Within r²SCAN+rVV10, monoclinic BiInTe (P21/m) is found to have a D_calc of 7.36 g/cm^3, an energy above the convex hull of competing phases of 8 meV per atom and a cohesive energy of 2.86 eV/atom.
Within r²SCAN+rVV10, orthorhombic BaMgSe2 (Cmcm) is found to have a D_calc of 4.52 g/cm^3, an energy above the convex hull of competing phases of 28 meV per atom and a cohesive energy of 4.27 eV/atom.
orthorhombic Hf5Co (Cmcm) was studied in r²SCAN, where its D_calc equals 13.18 g/cm^3, its energy above the convex hull of competing phases equals 111 meV per atom, its cohesive energy equals 6.12 eV/atom and its total DOS at the Fermi energy equals 0.92 per eV per atom.
Within r²SCAN, monoclinic CuZn2InSe4 (Cm) is found to have a D_calc of 5.48 g/cm^3, an energy above the convex hull of competing phases of 24 meV per atom and a cohesive energy of 3.10 eV/atom.
Within r²SCAN+D4, NiAs-type scandium monotelluride is found to have a D_calc of 5.65 g/cm^3, an energy above the convex hull of competing phases of -15 meV per atom and a total DOS at the Fermi energy of 0.68 per eV per atom. In experiments on ScTe (P63/mmc), the density is 5.65 g/cm³ (hexagonal, 298 K).
Within r²SCAN, monoclinic indium orthoniobate (InNbO4) (P2/c) is found to have a D_calc of 6.22 g/cm^3, an energy above the convex hull of competing phases of -54 meV per atom and a cohesive energy of 5.85 eV/atom.
monoclinic magnesium pyrovanadate (Mg2V2O7) (C2/c) was studied in r²SCAN, where its D_calc equals 2.98 g/cm^3, its energy above the convex hull of competing phases equals 9 meV per atom and its cohesive energy equals 5.74 eV/atom. As measured, Mg2V2O7 (triclinic, P-1) has a density of 3.26 g/cm³ (from X-ray cell).
orthorhombic Sr3Pd4As4 (Pmmm) was studied in r²SCAN, where its D_calc equals 6.88 g/cm^3, its energy above the convex hull of competing phases equals -2 meV per atom, its cohesive energy equals 4.01 eV/atom and its total DOS at the Fermi energy equals 0.31 per eV per atom.
Ti3GaAl2 (P4/mmm) was studied in r²SCAN, where its D_calc equals 4.66 g/cm^3, its energy above the convex hull of competing phases equals 9 meV per atom, its cohesive energy equals 4.48 eV/atom and its total DOS at the Fermi energy equals 0.72 per eV per atom.
trigonal Pt2In3 (P-3m1) was studied in r²SCAN, where its D_calc equals 12.13 g/cm^3, its energy above the convex hull of competing phases equals 14 meV per atom, its cohesive energy equals 4.31 eV/atom and its total DOS at the Fermi energy equals 0.20 per eV per atom.
Within r²SCAN, monoclinic FeNi5 (C2/m) is found to have a D_calc of 9.01 g/cm^3, an energy above the convex hull of competing phases of 41 meV per atom, a cohesive energy of 4.70 eV/atom and a total DOS at the Fermi energy of 0.87 per eV per atom.
orthorhombic Ga4SnO7 (Pmn21) was studied in r²SCAN, where its D_calc equals 4.84 g/cm^3, its energy above the convex hull of competing phases equals 95 meV per atom and its cohesive energy equals 4.75 eV/atom.
tetragonal Ti4NbN4 (I4/m) was studied in r²SCAN, where its D_calc equals 5.89 g/cm^3, its energy above the convex hull of competing phases equals 31 meV per atom, its cohesive energy equals 6.63 eV/atom and its total DOS at the Fermi energy equals 0.43 per eV per atom.
LiOH·H2O (C2/m) was studied in rev-vdW-DF2, where its D_calc equals 1.52 g/cm^3 and its energy above the convex hull of competing phases equals -20 meV per atom. As measured, it has a density of 1.51 g/cm³ (293 K).
cubic NiSn2 (Fm-3m) was studied in r²SCAN, where its D_calc equals 8.17 g/cm^3, its energy above the convex hull of competing phases equals 11 meV per atom, its cohesive energy equals 3.85 eV/atom and its total DOS at the Fermi energy equals 0.37 per eV per atom.
orthorhombic ScCoSi3 (Cmmm) was studied in r²SCAN, where its D_calc equals 4.15 g/cm^3, its energy above the convex hull of competing phases equals 19 meV per atom, its cohesive energy equals 5.12 eV/atom and its total DOS at the Fermi energy equals 0.42 per eV per atom.
LaAg2Si2 (I4/mmm) was studied in r²SCAN, where its D_calc equals 6.90 g/cm^3, its energy above the convex hull of competing phases equals -26 meV per atom, its cohesive energy equals 4.29 eV/atom and its total DOS at the Fermi energy equals 0.25 per eV per atom.
triclinic CuNbO3F (P-1) was studied in r²SCAN+U, where its D_calc equals 4.95 g/cm^3 and its energy above the convex hull of competing phases equals 13 meV per atom.
Within r²SCAN, hexagonal Ti5Sn3 (P63/mcm) is found to have a D_calc of 6.51 g/cm^3, an energy above the convex hull of competing phases of -1 meV per atom, a cohesive energy of 4.54 eV/atom and a total DOS at the Fermi energy of 0.67 per eV per atom.
NaAgGa2O4 (I-4) was studied in r²SCAN, where its D_calc equals 5.24 g/cm^3, its energy above the convex hull of competing phases equals 49 meV per atom and its cohesive energy equals 4.32 eV/atom.
Within r²SCAN, layered perovskite strontium pyroniobate (Cmc21) is found to have a D_calc of 5.14 g/cm^3, an energy above the convex hull of competing phases of -9 meV per atom and a cohesive energy of 6.49 eV/atom. Measurements on Sr2Nb2O7 (Cmc21) find a density of 5.206 g/cm³ (from XRD lattice parameters).
Within r²SCAN+U, orthorhombic CaFeO(AsO4) (P212121) is found to have a D_calc of 4.15 g/cm^3 and an energy above the convex hull of competing phases of 49 meV per atom.
ferroelectric lithium metatantalate was studied in r²SCAN+U, where its D_calc equals 7.45 g/cm^3. Experimentally, LiTaO3 (R3c) has a density of 7.45 g/cm³ (3m, single crystal).
orthorhombic Ni3Cu13 (Amm2) was studied in r²SCAN, where its D_calc equals 9.27 g/cm^3, its energy above the convex hull of competing phases equals 27 meV per atom, its cohesive energy equals 4.01 eV/atom and its total DOS at the Fermi energy equals 0.45 per eV per atom.
Within r²SCAN, tetragonal Ca5Zn3 (I4/mcm) is found to have a D_calc of 2.80 g/cm^3, an energy above the convex hull of competing phases of -2 meV per atom, a cohesive energy of 2.05 eV/atom and a total DOS at the Fermi energy of 0.89 per eV per atom.
tetragonal trimanganese silicide (Mn3Si) (I4/mmm) was studied in r²SCAN, where its D_calc equals 6.66 g/cm^3, its energy above the convex hull of competing phases equals -31 meV per atom, its cohesive energy equals 3.87 eV/atom and its total DOS at the Fermi energy equals 0.40 per eV per atom. Experimentally, Mn3Si (low temperature form, Fm-3m) has a density of 6.71 g/cm³ (pycnometry).
Within r²SCAN, Mg3N2 (P-3m1) is found to have a D_calc of 2.93 g/cm^3, an energy above the convex hull of competing phases of 133 meV per atom and a cohesive energy of 3.73 eV/atom. Experimentally, Mg3N2 (Ia-3) has a cohesive energy of 442.96 kcal/mol (enthalpy of atomisation at 298.15 K). Experimentally, Mg3N2 (Mn2O3 type, Ia-3) has a density of 2.712 g/cm³.
Within r²SCAN, hexagonal Mn2Al5 (P63/mmc) is found to have a D_calc of 3.97 g/cm^3, an energy above the convex hull of competing phases of 12 meV per atom, a cohesive energy of 3.72 eV/atom and a total DOS at the Fermi energy of 0.28 per eV per atom.
Within r²SCAN, tetragonal Pr2Co3OsSi4 (P-4m2) is found to have a D_calc of 7.80 g/cm^3, an energy above the convex hull of competing phases of 0 meV per atom and a total DOS at the Fermi energy of 0.45 per eV per atom.
orthorhombic CeNiGa2 (Cmmm) was studied in r²SCAN, where its D_calc equals 7.41 g/cm^3, its energy above the convex hull of competing phases equals -15 meV per atom, its cohesive energy equals 4.22 eV/atom and its total DOS at the Fermi energy equals 0.79 per eV per atom.
Within r²SCAN+rVV10, rhombohedral Na3Au3As2 (R-3m) is found to have a D_calc of 7.50 g/cm^3, a cohesive energy of 3.03 eV/atom and a total DOS at the Fermi energy of 0.016 per eV per atom.
monoclinic K3Ca2SbO6 (C2/m) was studied in r²SCAN, where its D_calc equals 3.80 g/cm^3, its energy above the convex hull of competing phases equals -31 meV per atom and its cohesive energy equals 4.46 eV/atom.